Calculated properties

We ran transition-state theory on r²SCAN+rVV10 on the reaction [C4H11O3Si]* + Ru(tmm)(CO)3 → [C4H11O3Si]Ru(tmm)(CO)2* + CO (Ru(tmm)(CO)3 = tricarbonyl(trimethylenemethane)ruthenium) at a full inhibitor layer of butyltrihydroxysilane (bound by Si(nBu)(OH)3 → SiC4H11O3* + ½ H2; 5.4 per nm²) on clean Cu(111) (1.48 nm² cell, gas at 10 Pa) (remark: not checked against measurements; from a constrained structure, not a true saddle; the final products' energy is unknown; the reference layer relaxed to a lower form; with estimated vibrations) and found that its lg(r_net / s⁻¹) per site, competing pathways excluded, T = 150 °C is -72.1, its lg(r_net / s⁻¹) per site, competing pathways excluded, T = 250 °C is -58.5 and its lg(r_net / s⁻¹) per site, competing pathways excluded, T = 350 °C is -49.3.

We ran transition-state theory on rev-vdW-DF2//r²SCAN+rVV10 on the reaction HfCp2Me2 → C12H15Hf* + H* (by C-H scission; HfCp2Me2 = bis(cyclopentadienyl)dimethylhafnium) at a full inhibitor layer of butanal (bound by butanal → C4H7O* + ½ H2; 3.8 per nm²) on clean Ru(0001) (1.57 nm² cell, gas at 10 Pa) (remark: not checked against measurements; assumes that the H is carried off; the inhibitors move aside, over an unknown barrier; with estimated vibrations) and found that its lg(r_net / s⁻¹) per site, competing pathways excluded, T = 150 °C is -18.4, its lg(r_net / s⁻¹) per site, competing pathways excluded, T = 250 °C is -15.5 and its lg(r_net / s⁻¹) per site, competing pathways excluded, T = 350 °C is -13.6.

When the reaction N-H* + Hf(MeCp)2Me(OMe) → N-Hf(MeCp)2Me* + MeOH (Hf(MeCp)2Me(OMe) = methoxo(methyl)bis(methylcyclopentadienyl)hafnium) on NH2-functionalized α-cristobalite SiO2(101) (4.9 groups nm⁻²) (1.63 nm² cell, gas at 10 Pa) is calculated with transition-state theory on HSE06-D3(BJ)//r²SCAN+rVV10 (remark: r2SCAN+rVV10 missed its lab check on sticking probabilities; the slab has a lower form; the surface is metastable, as it has a lower form), the lg(r_net / s⁻¹) per site, competing pathways excluded, T = 150 °C is -7.6, the lg(r_net / s⁻¹) per site, competing pathways excluded, T = 250 °C is -7.1, the lg(r_net / s⁻¹) per site, competing pathways excluded, T = 350 °C is -6.7 and the lg(r_net / s⁻¹) per site, competing pathways excluded, T = 450 °C is -6.4.

We ran transition-state theory on optB88-vdW//r²SCAN+rVV10 on the reaction Ge-H* + Ru(dmbd)(CO)3 → Ge-Ru(CO)3(dmbd·H)* (Ru(dmbd)(CO)3 = tricarbonyl(2,3-dimethylbutadiene)ruthenium) on Si0.5Ge0.5(100)-(2×1), with one H on each dimer atom (1.22 nm² cell, gas at 10 Pa) (remark: r2SCAN+rVV10 missed its lab check on sticking probabilities; one random arrangement of the alloy; the product can fall back, so it assumes a further step that takes 1 s; the saddle may be that of another motion) and found that its lg(r_net / s⁻¹) per site, competing pathways excluded, T = 150 °C is -8.9, its lg(r_net / s⁻¹) per site, competing pathways excluded, T = 250 °C is -9.2, its lg(r_net / s⁻¹) per site, competing pathways excluded, T = 350 °C is -9.9 and its lg(r_net / s⁻¹) per site, competing pathways excluded, T = 450 °C is -10.4.

We ran transition-state theory on optB88-vdW//r²SCAN+rVV10 on the reaction Ru(chd)(CO)3 → Ru(chd)(CO)2* + CO* (Ru(chd)(CO)3 = tricarbonyl(1,3-cyclohexadiene)ruthenium) at a full inhibitor layer of 3-hexyne (bound by hexyne → C6H9* + ½ H2; 2.8 per nm²), less one molecule per cell, on clean TiN(100) (1.78 nm² cell, gas at 10 Pa) (remark: not checked against measurements; from a constrained structure, not a true saddle; the product can fall back, so it assumes a further step that takes 1 s; with estimated vibrations) and found that its lg(r_net / s⁻¹) per site, competing pathways excluded, T = 150 °C is -12.2, its lg(r_net / s⁻¹) per site, competing pathways excluded, T = 250 °C is -12.8 and its lg(r_net / s⁻¹) per site, competing pathways excluded, T = 350 °C is -13.2.

When the reaction O-H* + HfCp(NMe2)3 → O-Hf(C5H5)(NMe2)2* + HNMe2 (HfCp(NMe2)3 = (cyclopentadienyl)tris(dimethylamido)hafnium) at a full inhibitor layer of 1,3-dimethylimidazol-2-ylidene (bound by IMe + H* → C5H9N2*; 0.8 per nm²) on amorphous HfO2 surface with an OH density of 6.7 nm⁻² (1.19 nm² cell, gas at 10 Pa) is calculated with transition-state theory on ωB97M-V//r²SCAN+rVV10 (remark: not checked against measurements; from a constrained structure, not a true saddle; one patch of a glass that a learned potential made; the rate leaves out the wait in a deeper state, so may be far too fast; the top may be a constrained point on the way into the layer; with estimated vibrations), the lg(r_net / s⁻¹) per site, competing pathways excluded, T = 250 °C is 3.2 and the lg(r_net / s⁻¹) per site, competing pathways excluded, T = 350 °C is 1.8.

When the reaction N-H* + Hf(NMe2)4 → N-Hf(NMe2)3* + HNMe2 (Hf(NMe2)4 = tetrakis(dimethylamido)hafnium) at a full inhibitor layer of octylphosphonic acid (bound by OctPO3H2 + NH2* → PC8H18O3* + NH3; 4.3 per nm²) on amorphous Si3N4, surface groups: 4.3 NH2/nm² + 4.3 NH/nm² (1.16 nm² cell, gas at 10 Pa) is calculated with transition-state theory on r²SCAN+rVV10 (remark: not checked against measurements; from a constrained structure, not a true saddle; its edge-sharing tetrahedra may be unusually reactive; one patch of a glass that a learned potential made; other bonds change too; the final products' energy is unknown; the slab has a lower form; with estimated vibrations), the lg(r_net / s⁻¹) per site, competing pathways excluded, T = 150 °C is -146.3, the lg(r_net / s⁻¹) per site, competing pathways excluded, T = 250 °C is -119.6 and the lg(r_net / s⁻¹) per site, competing pathways excluded, T = 350 °C is -101.5.

When the reaction RuCp2 → C10H9Ru* + H* (by C-H scission; RuCp2 = bis(cyclopentadienyl)ruthenium) on clean Co(0001) (0.84 nm² cell, gas at 10 Pa) is calculated with transition-state theory on rev-vdW-DF2//r²SCAN+rVV10 (remark: this method missed its lab check on sticking probabilities; a higher saddle may lie on the way; assumes that the H is carried off; crowded by its periodic images; the adsorbed molecule has a nearly broken bond; with estimated vibrations), the lg(r_net / s⁻¹) per site, competing pathways excluded, T = 150 °C is 4.2, the lg(r_net / s⁻¹) per site, competing pathways excluded, T = 250 °C is 4.2, the lg(r_net / s⁻¹) per site, competing pathways excluded, T = 350 °C is 4.1 and the lg(r_net / s⁻¹) per site, competing pathways excluded, T = 450 °C is 4.1.